Calculated properties

crystal, space group, functional, result
trigonal BaMoAsO6, "P312, #149", r²SCAN, lowest Γ-point phonon frequency excluding acoustic modes (imaginary reported as negative) 89.42 cm^-1
tetragonal MoCo3Al2, "P4/mmm, #123", PBEsol, atomic volume 12 Å^3/atom